First-principles data

* rhombohedral In₇Te₁₀ in R32: HSE06 with spin-orbit coupling where it matters, at 300 K density-of-states mass of the electrons in HSE06 0.44 mₑ
* tetragonal VFe₄Co in P4/mmm, (1 0 3)-oriented surface: r²SCAN surface energy 2.61 J/m2
* Ba(VO)2(PO4)2 in P21/c: r2SCAN+U bulk modulus 79 GPa
* inverse trirutile Cr₂WO₆ in P4₂/mnm, temperature: 300: HSE share of the heat-carrying phonons' scattering that is by four-phonon collisions at 300 K by the Boltzmann equation in HSE06 2.9 %, free path beyond which half of the heat is carried at 300 K by the Boltzmann equation in HSE06 165.1 nm
* ScReAl in Imma, (121) surface: r²SCAN surface energy 2.00 J/m2
* MgHgSi2P4 in I-4: r2SCAN, of the electrons alone, at long wavelengths birefringence 0.076, refractive index 3.121
* Ca3SnSe4 in R-3m, (0001) surface: r²SCAN ionization energy 5.17 eV
* BaNiIn2 in Cmcm: r²SCAN shear modulus 25 GPa, Young's modulus 63 GPa